At the LDA level, trigonal In₆TeSe₂S₃ [P3m1] shows a formation energy of -0.48 eV/atom.
At the HSE06 level, tetragonal ordered Zr₀.₈Ti₀.₂Zn [P4/mmm] (remark: doubtful: it includes the strain energy of another functional's geometry) shows a formation energy of -0.26 eV/atom.